We ran r²SCAN on Ir₂TbSi₂ in P4/nmm, tetragonal and found that its C_abs/V of a small sphere in water (400–700 nm) is 18 μm²/μm³ and its C_abs/V of a small sphere in water (700–1350 nm) is 6.6 μm²/μm³.

We ran r²SCAN on AlCu₂La in P6₃/mmc, hexagonal and found that its C_abs/V of a small sphere in water (400–700 nm) is 26 μm²/μm³ and its C_abs/V of a small sphere in water (700–1350 nm) is 4.8 μm²/μm³.

When GaRuHfSc in P4mm, tetragonal is calculated with r²SCAN, the C_abs/V of a small sphere in water (400–700 nm) is 11 μm²/μm³ and the C_abs/V of a small sphere in water (700–1350 nm) is 2.9 μm²/μm³.

We ran r²SCAN+rVV10 on BiIn₂ in P6₃/mmc, hexagonal and found that its C_abs/V of a small sphere in water (400–700 nm) is 7.1 μm²/μm³ and its C_abs/V of a small sphere in water (700–1350 nm) is 2.2 μm²/μm³.

We ran r²SCAN on Pd5Ag2Sb in I4/mmm and found that its C_abs/V of a small sphere in water (400–700 nm) is 18 μm²/μm³ and its C_abs/V of a small sphere in water (700–1350 nm) is 3.9 μm²/μm³.

When Ga₂Pt₃Yb in P6/mmm, hexagonal is calculated with r²SCAN, the C_abs/V of a small sphere in water (400–700 nm) is 20 μm²/μm³ and the C_abs/V of a small sphere in water (700–1350 nm) is 4.7 μm²/μm³.

We ran r²SCAN on Cu₃SeS in Ama2, orthorhombic and found that its C_abs/V of a small sphere in water (400–700 nm) is 8.0 μm²/μm³ and its C_abs/V of a small sphere in water (700–1350 nm) is 21 μm²/μm³.

We ran r²SCAN on Zr₅Sb₄ in P6₃/mcm, hexagonal and found that its C_abs/V of a small sphere in water (400–700 nm) is 16 μm²/μm³ and its C_abs/V of a small sphere in water (700–1350 nm) is 5.0 μm²/μm³.

When Pd₁₂HfMg₃ in P4/mmm, tetragonal is calculated with r²SCAN, the C_abs/V of a small sphere in water (400–700 nm) is 14 μm²/μm³ and the C_abs/V of a small sphere in water (700–1350 nm) is 6.8 μm²/μm³.

When InPd₈Ca₃ in R3m, rhombohedral is calculated with r²SCAN, the C_abs/V of a small sphere in water (400–700 nm) is 20 μm²/μm³ and the C_abs/V of a small sphere in water (700–1350 nm) is 4.0 μm²/μm³.

We ran r²SCAN on HfRhGe in P-62m and found that its C_abs/V of a small sphere in water (400–700 nm) is 11 μm²/μm³ and its C_abs/V of a small sphere in water (700–1350 nm) is 4.5 μm²/μm³.

When Ga₂Cu₃Ti₃ in Pmmm, orthorhombic is calculated with r²SCAN, the C_abs/V of a small sphere in water (400–700 nm) is 17 μm²/μm³ and the C_abs/V of a small sphere in water (700–1350 nm) is 5.9 μm²/μm³.

We ran r²SCAN on Zn₂Mg₁₀Ba in Fmmm, orthorhombic and found that its C_abs/V of a small sphere in water (400–700 nm) is 10 μm²/μm³ and its C_abs/V of a small sphere in water (700–1350 nm) is 2.4 μm²/μm³.

When TiFeRuRh in F-43m is calculated with r²SCAN, the C_abs/V of a small sphere in water (400–700 nm) is 7.3 μm²/μm³ and the C_abs/V of a small sphere in water (700–1350 nm) is 3.2 μm²/μm³.

When IrCeSr₂O₆ in P2₁/c, monoclinic is calculated with r²SCAN, the C_abs/V of a small sphere in water (400–700 nm) is 9.1 μm²/μm³ and the C_abs/V of a small sphere in water (700–1350 nm) is 2.9 μm²/μm³.

We ran r²SCAN on GaBa in Pnma, orthorhombic and found that its C_abs/V of a small sphere in water (400–700 nm) is 15 μm²/μm³ and its C_abs/V of a small sphere in water (700–1350 nm) is 4.9 μm²/μm³.

When RhZrMg in Pnma, orthorhombic is calculated with r²SCAN, the C_abs/V of a small sphere in water (400–700 nm) is 16 μm²/μm³ and the C_abs/V of a small sphere in water (700–1350 nm) is 5.8 μm²/μm³.

When Ga₂ZnCo₂ in P4/mbm, tetragonal is calculated with r²SCAN, the C_abs/V of a small sphere in water (400–700 nm) is 13 μm²/μm³ and the C_abs/V of a small sphere in water (700–1350 nm) is 6.3 μm²/μm³.

When ordered MgGa₀.₅Al₀.₅ in P2₁/m, monoclinic is calculated with r²SCAN, the C_abs/V of a small sphere in water (400–700 nm) is 8.1 μm²/μm³ and the C_abs/V of a small sphere in water (700–1350 nm) is 4.8 μm²/μm³.

We ran r²SCAN on PdRh₃La₂Si₄ in P4̄m2, tetragonal and found that its C_abs/V of a small sphere in water (400–700 nm) is 22 μm²/μm³ and its C_abs/V of a small sphere in water (700–1350 nm) is 6.6 μm²/μm³.

When VNbB₃ in Cmcm, orthorhombic is calculated with r²SCAN, the C_abs/V of a small sphere in water (400–700 nm) is 15 μm²/μm³ and the C_abs/V of a small sphere in water (700–1350 nm) is 4.6 μm²/μm³.

We ran r²SCAN on SnAlTi₄ in C2/m, monoclinic and found that its C_abs/V of a small sphere in water (400–700 nm) is 13 μm²/μm³ and its C_abs/V of a small sphere in water (700–1350 nm) is 4.5 μm²/μm³.

When PdGe₄ in P4/nbm, tetragonal is calculated with r²SCAN+rVV10, the C_abs/V of a small sphere in water (400–700 nm) is 9.7 μm²/μm³ and the C_abs/V of a small sphere in water (700–1350 nm) is 2.9 μm²/μm³.

We ran r²SCAN on Cu₂PtLa₂ in C2/m, monoclinic and found that its C_abs/V of a small sphere in water (400–700 nm) is 21 μm²/μm³ and its C_abs/V of a small sphere in water (700–1350 nm) is 5.5 μm²/μm³.